First-principles data

Calculations on the reactant complex of the gas-phase ligand exchange MoI4 + SiH3N(CH3)2 → Mo(N(CH3)2)I3 + SiH3I (triplet) with ωB97X-D3(BJ) yield a length of the Mo–I bond that is cleaved in the reaction of 2.58 angstrom, a MBO of the Mo–I bond that breaks in the reaction of 1.16, a length of the Si–N bond that is cleaved in the reaction of 1.81 angstrom, a MBO of the Si–N bond that breaks in the reaction of 0.82, a d(Mo–N) for the bond formed by the reaction of 2.36 angstrom and a MBO of the Mo–N bond that forms in the reaction of 0.33. With ωB97X-D3(BJ), we obtain for the transition state of the gas-phase protolysis MoO2I2 + (CH3)2NNH2 → MoO2(CH3N(CH3)NH)I + HI (singlet path) a Mo···I separation in the bond undergoing cleavage of 4.05 angstrom, a bond order (Mayer) of the Mo–I bond undergoing cleavage of 0.08, a H···N separation in the bond undergoing cleavage of 1.11 angstrom, a bond order (Mayer) of the H–N bond undergoing cleavage of 0.66, an interatomic distance R(Mo-N) of the incipient bond of 2.12 angstrom and a MBO(Mo···N) for the bond being formed of 0.99.